Ga₂Te₂S (#9), at T = 300 K by r2SCAN+rVV10 → phonon frequency below which 50% of the heat is carried 26 cm^-1, phonon frequency below which 90% of the heat is carried 74 cm^-1
PrEr₃S₆ (#11), at T = 600 K by r²SCAN → phonon frequency below which 50% of the heat is carried 44 cm^-1, phonon frequency below which 90% of the heat is carried 104 cm^-1
FeIn2AlO6 (R3), at 600 K by r2SCAN+U → phonon frequency below which 50% of the heat is carried 69 cm^-1, phonon frequency below which 90% of the heat is carried 135 cm^-1
trirutile-type Li₂GeF₆, at T = 300 K by r²SCAN → phonon frequency below which 50% of the heat is carried 77 cm^-1, phonon frequency below which 90% of the heat is carried 225 cm^-1
SrMg₂Sb₂ (#164), at T = 600 K by r2SCAN+rVV10 → phonon frequency below which 50% of the heat is carried 60 cm^-1, phonon frequency below which 90% of the heat is carried 95 cm^-1
CdIn₂GeAs₄ (#121), at T = 300 K by r2SCAN+rVV10 → phonon frequency below which 50% of the heat is carried 31 cm^-1, phonon frequency below which 90% of the heat is carried 77 cm^-1
PrCd₃P₃ (#194), at T = 300 K by r²SCAN → phonon frequency below which 50% of the heat is carried 50 cm^-1, phonon frequency below which 90% of the heat is carried 113 cm^-1
In₂SnS (#122), at T = 300 K by r2SCAN+rVV10 → phonon frequency below which 50% of the heat is carried 27 cm^-1, phonon frequency below which 90% of the heat is carried 84 cm^-1